First-principles data

TiN/o-Hf0.5Zr0.5O2/TiN stack in short circuit ((001)-oriented Pca2_1 film, Ti-terminated (111) electrodes), 8 cation planes thick, ordered alloy, rock-salt TiN strained to fit the film, abrupt single-domain model, polarization counted from cubic fluorite, polarized from bottom to top, with one O vacancy between cation planes 7 and 8 from the bottom, on a site that is fourfold in the bulk, one per 79 Å², neutral cell by RPBE on r²SCAN+rVV10 geometries (remark: not checked against measurements; the film became distorted at an interface) => vacancy formation energy (relative to O2 at 0 K, uncorrected) 4.84 eV
MoSi2(001)/Pca2_1-Hf0.5Zr0.5O2(001)/MoSi2(001) junction in short circuit with Si termination of both electrodes, 8 cation planes thick, ordered alloy, tetragonal MoSi2 strained to fit the film, abrupt single-domain model, polarization counted from cubic fluorite, polarized from bottom to top, with one O vacancy in the outermost layer at the bottom interface, one per 53 Å², neutral cell by r²SCAN+rVV10 (remark: not checked against measurements) => vacancy formation energy (relative to O2 at 0 K, uncorrected) 4.24 eV, number of electrons that the defect gives the bottom electrode's own atoms (Bader) 1.23, number of electrons that the defect gives the top electrode's own atoms (Bader) 0.02